First-principles data

Task: estimate the rev-vdW-DF2 on r²SCAN+rVV10 geometries result for one F atom on free-standing graphene with a four-atom hole (one C and its three neighbours) whose 6 rim atoms each carry one H (remark: barely checked against measurements).
Answer: adsorption energy E_ads at the most favourable site (referenced to the free atom, positive means bound) 3.47 eV, deepest-site energy with respect to half a F2 molecule -2.29 eV and deepest-site energy with respect to the adsorbed atom on the undefected layer -1.58 eV